* monoclinic TaSi5C2Ge4 in Pm, #6: PBEsol (remark: doubtful) DOS within ~0.4 eV of EF 0.276 states/eV per atom